DFT results

Task: estimate the r2SCAN result for an O atom (bonded to 2 Ga and 1 Zn; 2.82 Å from the defect) (the higher in coupling of 2 such) at an O vacancy (charge 0; the missing O was bonded to 1 In, 1 Ga and 1 Zn; nearest metals Ga at 1.5 Å, In at 1.9 Å, Zn at 2.2 Å, Ga at 3.3 Å and Ga at 3.4 Å) in low-density a-InGaZnO4 model with ρ = 4.75 g·cm⁻³ (remark: such values missed their lab check; a learned potential made the glass).
Answer: C_Q (e²qQ/h) of ¹⁷O 5.21 MHz and EFG asymmetry parameter η 0.26